Computed values

Task: estimate the DFT (r2SCAN) result for ScMo$_{2}$ in Fd$\bar{3}$m.
Answer: volume 18 Å³ per atom